Calculated properties

GeY2S4 (I-4m2), +0.75% uniaxial strain along [001] by HSE06@PBE → calculated band gap 1.91 eV